the reaction HBr* → Br* + H* on Hf/N-terminated HfN(100); RPBE//rev-vdW-DF2 (remark: probably too high; no saddle, as the path falls straight to the products; a reactant or product has no intact minimum); energy of the highest point on the proposed path relative to the gas-phase reactant -0.06 eV